Simulation summary

According to ωB97M-V//ωB97X-D3(BJ), the vapor-phase ligand metathesis of MoO2Br2 with GeH4 giving MoH(O)2Br and GeH3Br (remark: not checked against measurements) has a ΔH‡(298 K) relative to separated reactants on the singlet surface of 119.2 kJ/mol.
According to ωB97M-V//ωB97X-D3(BJ), the vapor-phase ligand metathesis of VOCl3 with SiH2I2 giving VOCl2I and SiH2ClI (remark: not checked against measurements) has a ΔH‡(298 K) relative to separated reactants on the singlet surface of 96.5 kJ/mol.
At the CCSD(T)//ωB97X-D3(BJ) level, the gas-phase protolysis SiH2I2 + CH3CH(CH3)OH → SiHI2OCH(CH3)2 + H2 (remark: the same calculation in ωB97M-V missed its lab check on activation energies; its basis overbinds saddles with such heavy atoms, so the barrier is probably too low) shows a ΔH‡(298 K) relative to separated reactants on the singlet surface of 110.0 kJ/mol.
According to CCSD(T)//ωB97X-D3(BJ), the gas-phase oxidative addition PtCl2(CO)2 + H2S → PtH(SH)Cl2(CO)2 (remark: the same calculation in ωB97M-V missed its lab check on activation energies; its basis overbinds saddles with such heavy atoms, so the barrier is probably too low) has a ΔH‡(298 K) relative to separated reactants on the singlet surface of 151.3 kJ/mol.
At the PBE0-D3(BJ)//ωB97X-D3(BJ) level, the gas-phase protolysis Ga(C2H5)(CH3O)2 + CH3OH → Ga(CH3O)3 + C2H6 (remark: the same calculation in ωB97M-V missed its lab check on activation energies) shows a ΔH‡(298 K) relative to separated reactants on the singlet surface of 55.5 kJ/mol.
According to ωB97M-V//ωB97X-D3(BJ), WF5I + HI → WF4I2 + HF (gas-phase protonolysis) (remark: this method missed its lab check on activation energies; part of the path wasn't followed, so the barrier may be higher) has a ΔH‡(298 K) relative to separated reactants on the singlet surface of 106.2 kJ/mol.
At the PW6B95-D3(BJ)//ωB97X-D3(BJ) level, the gas-phase addition of H2S to MoOCl4 to form Mo(OH)(SH)Cl4 (remark: not checked against measurements) shows a ΔH‡(298 K) relative to separated reactants on the singlet surface of 118.0 kJ/mol.
According to CCSD(T)//ωB97X-D3(BJ), Ti(NH2)I3 + NH3 → Ti(NH2)2I2 + HI (gas-phase protonolysis) (remark: the same calculation in ωB97M-V missed its lab check on activation energies; the saddle lies below the separated products; its basis overbinds saddles with such heavy atoms, so the barrier is probably too low) has a ΔH‡(298 K) relative to separated reactants on the singlet surface of 51.8 kJ/mol.
According to PBE0-D3(BJ)//ωB97X-D3(BJ), the gas-phase silylation W((CH3)3CN)2(N(CH3)2)2 + Si2H6 → W((CH3)3CN)2(N(CH3)2)(SiH3) + SiH3N(CH3)2 (remark: not checked against measurements) has a ΔH‡(298 K) relative to separated reactants on the singlet surface of 64.4 kJ/mol.
According to PBE0-D3(BJ)//ωB97X-D3(BJ) (ωB97X-V for some structures), the formation of Mo(N(CH3)2)3(SiH3) and SiH3N(CH3)2 from Mo(N(CH3)2)4 and Si2H6 in the gas phase (remark: not checked against measurements) has a 298 K activation enthalpy for the triplet channel measured from the separated-reactant asymptote of 93.9 kJ/mol.
According to r2SCAN-D4//ωB97X-D3(BJ), Si(CH3)2(N(CH3)2)(NH2) + NH3 → Si(CH3)(N(CH3)2)(NH2)2 + CH4 (gas phase) (remark: the same calculation in ωB97M-V missed its lab check on activation energies) has a ΔH‡(298 K) relative to separated reactants on the singlet surface of 180.9 kJ/mol.
According to ωB97M-V//ωB97X-D3(BJ), the gas-phase protolysis Al(CH3CH(CH3)O)(CH3)2 + CH3SH → Al(CH3CH(CH3)O)(CH3S)(CH3) + CH4 (remark: this method missed its lab check on activation energies) has a ΔH‡(298 K) relative to separated reactants on the singlet surface of 28.6 kJ/mol.